DFT results

monoclinic HfO$_{2}$ in P2$_{1}$/c, no. 14, substitutional P impurity at the Hf site (P$_{Hf}$), charge 0, spin 1/2, about C1 symmetry, nucleus: O with 3 Hf at 2.06 to 2.16 Å, 2.76 Å from the atom with the most spin by HSE06 (remark: this charge is never the stable one) -> isotropic ¹⁷O hyperfine constant A$_{iso}$ -15.1 MHz, anisotropic ¹⁷O hyperfine coupling constant b (A∥ = a + 2b) -4.13 MHz, nuclear quadrupole coupling constant of ¹⁷O -0.89 MHz, quadrupolar asymmetry parameter η$_{Q}$ 0.30, atomic spin population (Voronoi partitioning) 0.030 electrons, s-orbital spin population in the atom's PAW sphere 0.002 electrons
wurtzite InN, N vacancy, charge +3, no free-carrier scattering, 1e20 defects/cm³ by HSE06 (partly with r²SCAN force constants) + T-matrix and Boltzmann transport (remark: the same calculation in r2SCAN missed its lab check on dopants that give free carriers; the defect's scattering is probably a little low; a lower structure may have been missed; this charge state may not be the stable one) -> mean phonon relaxation rate due to defect scattering at 0.5 THz 0.081 ns⁻¹, mean phonon relaxation rate due to defect scattering at 1 THz 1.5 ns⁻¹, mean phonon relaxation rate due to defect scattering at 1.5 THz 11 ns⁻¹, mean phonon relaxation rate due to defect scattering at 2 THz 95 ns⁻¹, mean phonon relaxation rate due to defect scattering at 3 THz 99 ns⁻¹, mean phonon relaxation rate due to defect scattering at 4 THz 76 ns⁻¹
cubic Y2O3 in Ia-3, vacancy of O, charge +1, spin 1/2, about C1 symmetry, nucleus: O with 4 Y at 2.21 to 2.37 Å, 2.21 Å from the atom with the most spin by r²SCAN on HSE06 geometries (remark: in a test radical the isotropic part was over 25% off the all-electron value) -> isotropic ¹⁷O hyperfine constant A$_{iso}$ -13.3 MHz, anisotropic ¹⁷O hyperfine coupling constant b (A∥ = a + 2b) -3.52 MHz
Si–N bond cleavage by aqueous OH⁻ in the silicon nitride cluster model Si(OH)$_{3}$-NH$_{2}$, 1 further explicit water, etchant at 1 mol/L, associative path by ωB97M-V/SMD//B3LYP-D4 (remark: this method missed its lab check; with so few waters the separated reactants lie too high, so the etchant seems too reactive; ωB97M-V's Si-N barriers are far below those from measured etch rates) -> Gibbs free energy barrier at 25 °C (largest rise from the reactants or any preceding minimum) 46.7 kJ/mol, log10(k$_{Eyring}$/s⁻¹) per bond at 25 °C with 1 mol/L etchant 4.6, per-bond log_10(k$_{TST}$/L mol⁻¹ s⁻¹) at 25 °C in the dilute limit 7.9